Computed values

Compound  Space group  System  Theory  Remark  Result
TS1 for H₃PO₄-assisted Si–N hydrolysis of SiH(OH)₂-NHSiH₃ (Si3N4 cluster model) in water  -  3 further explicit waters, etchant at 1 mol/L, associative path; at this point: Si-O forms  B3LYP-D4/C-PCM  -  Si-N bond distance (bond to the leaving group) 1.903 Å; imaginary frequency (absolute value) 99 cm-1; bond-forming Si–O distance 2.322 Å; ∠(forming bond, bond to LG) 176 degrees
one Hf atom filling a single Ta vacancy 1.2 Å beneath the Si-terminated (101̄2) facet of TaSi₂  -  -  r²SCAN+rVV10 on rescaled rev-vdW-DF2 geometries  the same calculation in rev-vdW-DF2 missed its lab check on pure metals  E_f(Hf_Ta) with respect to solid Hf and Ta -0.33 eV; segregation energy ΔE_seg referenced to a like site 4.2 Å beneath the surface (negative values favour this site) -0.38 eV
reaction Co(tmeda)Cl2* → Co(CH3N(CH2)CH2CH2N(CH3)CH3)Cl2* + H* on Al/Co-terminated CoAl(110)  -  tmeda: tetramethylethylenediamine  harmonic transition-state theory on rev-vdW-DF2  this method missed its lab check on barriers  log10(k1/s⁻¹), forward step, T = 200 °C 6.2; log10(k1/s⁻¹), forward step, T = 300 °C 7.1; log10(k1/s⁻¹), forward step, T = 400 °C 7.7; log10 of the backward rate constant in site⁻¹ s⁻¹ at 300 °C and unit coverages 1.1; log₁₀ of the surface reaction probability per collision from the gas phase at 300 °C 0.0
bare monoclinic HfO2(-111)  -  ordered monolayer of the thiol C12H26S (R-SH → RS* + H*, R = dodecyl, H* on a surface anion), 4.58 molecules per nm², 2 per cell  r²SCAN+rVV10 on rev-vdW-DF2 geometries  this kind of calculation missed its lab check; such changes were mostly too negative; protons moved, so the layer isn't quite the equation's product  coating-induced work function change Δφ from the vacuum level shift under flat-band conditions -0.67 eV
wurtzite AlN with Zn on 16.7% of the cation sites and Si on 16.7% of the cation sites  -  stress-free, one quasi-random Al32Zn8Si8N48 cell  r2SCAN  -  √(C33^D/ρ) 10.30 km s⁻¹
CuAu-ordered GaAlAs2  P-4m2  W on Al's site, an ordered alloy  r2SCAN  the spin is unsure  unpaired electron number in the q = +1 state 2; unpaired electron number in the q = 0 state 1; unpaired electron number in the q = -1 state 0.0; on-site magnetic moment of W in the +1 charge state, integrated over the PAW sphere 1.58 μ_B; on-site magnetic moment of W in the 0 charge state, integrated over the PAW sphere 0.82 μ_B
bare Mo(110)  -  reaction Mo(PhEt)2 → C16H19Mo* + H* (by C-H scission; Mo(PhEt)2 = bis(ethylbenzene)molybdenum) at a full inhibitor layer of butylphosphonic acid (bound by BuPO3H2 → PC4H10O3* + ½ H2; 5.9 per nm²), less one molecule per cell,, 1.54 nm² cell, gas at 10 Pa  transition-state theory on r²SCAN+rVV10  not checked against measurements; a structure isn't fully relaxed; from a constrained structure, not a true saddle; the final products' energy is unknown; the reference layer relaxed to a lower form; with estimated vibrations  log10 of the net rate per site in s⁻¹ at 150 °C, ignoring competing reactions -51.2; log10 of the net rate per site in s⁻¹ at 250 °C, ignoring competing reactions -41.8; log10 of the net rate per site in s⁻¹ at 350 °C, ignoring competing reactions -35.4
trinickel aluminide  Pm3̄m  V_Ni–C complex, carbon with 5 Ni in its first coordination shell  r2SCAN  run without spin, though r2SCAN would give the crystal moments  q_Bader(C) -0.76 e; volume of the C atom's Bader basin 8.6 Å³
amorphous Si₃N₄ surface terminated with 4.3 NH₂ and 4.3 NH groups per nm²  -  band of the N-H stretch of NH bonded to two Si (2 modes per cell), in-plane cell area of 1.2 nm²  rev-vdW-DF2  not checked against measurements; one small patch, and a learned potential made the glass  per-cell infrared absorption intensity for light polarized normal to the surface 4.6 km/mol
EtOH adsorbed on a free monolayer of MoS2  -  coverage 0.72 per nm², intact  ωB97M-V//r²SCAN+rVV10  not checked against measurements  adsorption energy, negative when adsorption is favourable -0.33 eV
amorphous SiO₂ surface with 4.1 OH groups per nm²  -  band of the Si-O stretch of O bonded to Hf and Si (mixed with the antisymmetric Hf-O stretch of O bonded to Hf and Si; the 2nd highest in wavenumber of 3 such; one mode per cell) at the reacting site after the step O-H* + (O)2HfCl2* → (O)3HfCl* + HCl (earlier: HfCl4 binds at O-H and loses Cl as HCl, then the grafted group loses Cl as HCl to another O-H), in-plane cell area of 1.5 nm²  PBEsol  not checked against measurements; one small patch, and a learned potential made the glass; the product may have lower forms  per-cell infrared absorption intensity for light polarized normal to the surface 7.4 km/mol
the gas-phase dissociative electron attachment e⁻ + RuFCl3 → RuCl3 + F⁻  -  -  CCSD(T)//ωB97X-D3(BJ)  not checked against measurements; some of this molecule's thresholds have a large triples correction; a ground state's spin is unsure  thermodynamic threshold (T = 0 K) -0.16 eV
gas-phase reaction cyclo[CH(CH(CH3)2)CH2CH2CH(CH3)CH2CH2] → cyclo[C(CH3)CH2CH2CH(CH(CH3)2)CH2CH] + H2  -  -  ωB97M-V//PBE0-D3(BJ)  not checked against measurements  enthalpy of reaction at 298 K 109.5 kJ/mol
gas-phase reaction MoOF4 + SiH3NHSiH3 → MoO(N(SiH3)2)F3 + HF  -  second reactant: a molecular model of an imide bridge; surface modeled: silicon nitride  ωB97M-V//ωB97X-D3(BJ)  not checked against measurements  ΔH_rxn at 298 K 33.2 kJ/mol; reaction free energy ΔG at 100 °C and 1 bar 44.8 kJ/mol; reaction free energy ΔG at 200 °C and 1 bar 48.1 kJ/mol; reaction free energy ΔG at 300 °C and 1 bar 51.3 kJ/mol; reaction free energy ΔG at 400 °C and 1 bar 54.4 kJ/mol
aluminum nitride  -  strontium atom occupying an aluminum lattice site (SrAl), lowest formation energy configuration for each q  r2SCAN  not checked against measurements  lowest principal value of the defect elastic dipole, q = -1, Fermi energy at the valence-band maximum (expansion positive) 13.8 eV; middle of the three eigenvalues of the elastic dipole P, charge state q = -1, Fermi level pinned at the VBM, P > 0 for expansion 27.2 eV; P_max(q = -1, EF = E_VBM), largest eigenvalue of the elastic dipole tensor (positive = expansion) 27.2 eV
4H-SiC  P63mc  interstitial H next to interstitial H, 4H polytype, charge -1, spin 1/2, about C1 symmetry  DD-PBE0 on HSE06 geometries  this charge is never the stable one  total carbon spin population 0.36 electrons; total hydrogen spin population 0.45 electrons; total silicon spin population 0.19 electrons
Ga DB (As_2O back-bonded) near Al₂O₃/GaAs(001) with Ga termination  -  0.5 Å into the GaAs from interface 2, the lower cation-terminated (001) face of GaAs against Al2O3, total charge 0, reaction: Ga• + NH3 → Ga-NH2 + H  r²SCAN+rVV10 + transition-state theory with a kT/h prefactor  one path at one site in one model; the released atom ends up bonded, not free; not checked against measurements  log10(k_rev/s⁻¹) with zero-point energy correction at 125 °C 8.5; log10(k_rev/s⁻¹) with zero-point energy correction at 400 °C 10.5
amorphous HfF4  -  reaction HfH2* + F* + H2(g) → HfH3* + HF(g) at a top Hf atom (originally bonded to 6 F), 1.39 nm² cell  HSE06-D3(BJ)//r²SCAN+rVV10  not checked against measurements; includes a rearrangement of the surface; one site of one small amorphous model  ΔE_uptake of the ligand 1.67 eV
w-GaN:B with B at 16.7% of cation sites  -  (0001) film, +1% biaxial strain, one Ga₄₀B₈N₄₈ SQS  r²SCAN+rVV10  -  mean Born effective charge of Ga, ⊥ c 2.62 e; mean transverse (Born) effective charge Z*T of Ga for displacement and polarization along c 2.77 e; mean Born effective charge of B, ⊥ c 2.37 e; mean transverse (Born) effective charge Z*T of B for displacement and polarization along c 2.39 e; mean Born effective charge of N, ⊥ c -2.58 e; mean transverse (Born) effective charge Z*T of N for displacement and polarization along c -2.70 e
the reaction dmbd* → CH3C(CH2)C(CH2)CH2* + H* on Ru/Si-terminated CsCl-type RuSi(110)  -  dmbd: 2,3-dimethylbutadiene  optB88-vdW//rev-vdW-DF2  not checked against measurements  ΔEr (each adsorbed species calculated separately) 0.60 eV
the gas-phase reaction Cu(thd)2 → Cu(thd) + thd  -  thd: 2,2,6,6-tetramethyl-3,5-heptanedionato  r²SCAN-D4//PBE0-D3(BJ)  not checked against measurements  enthalpy of bond dissociation at 298 K 349.1 kJ/mol
Si(100)-(2×1), with one Cl on each dimer atom  -  one impact of a neutral 50 eV Ar atom, incident at 55° from the normal, on a line that passes 1.76 Å from Cl 1.9 Å above the top and 0.50 Å from Cl 1.9 Å above the top, slab at 0 K, depths below the host's highest atom, negative above it  r²SCAN molecular dynamics  one trajectory, not a mean  instantaneous penetration depth of the projectile at 26.6 fs -3.17 Å; instantaneous penetration depth of the projectile at 31.1 fs -2.95 Å; instantaneous penetration depth of the projectile at 37.6 fs -2.76 Å; instantaneous penetration depth of the projectile at 66.6 fs -3.75 Å; instantaneous penetration depth of the projectile at 99.3 fs -5.07 Å; instantaneous penetration depth of the projectile at 121.6 fs -5.97 Å
a-InGaO (In:Ga = 3:1)  -  In atom (bonded to 5 O; 2.49 Å from the defect) at interstitial H (charge -1; as a hydroxyl; nearest metals In at 2.5 Å, In at 2.5 Å, In at 2.8 Å, In at 3.0 Å and In at 3.1 Å)  r2SCAN  such values missed their lab check, which had only other elements; a learned potential made the glass; it may ionize in a larger cell; metals trap two of the electrons, and in HSE06 such forms are almost never as stable as charge +1; includes a lasting rearrangement of the glass; the sign means little, as η is near 1  ¹¹⁵In C_Q 184 MHz; EFG asymmetry parameter η 0.97
NiCl₂ (101̄4) surface  -  reaction Ni* + 2 Cl* + Hacac(g) → Ni vacancy + NiCl(acac)(g) + HCl(g) at a top Ni atom (originally bonded to 5 Cl), surface area of 1.44 nm² per cell  r²SCAN+rVV10  this method missed its lab check on which materials etch  total reaction energy per atom removed 3.10 eV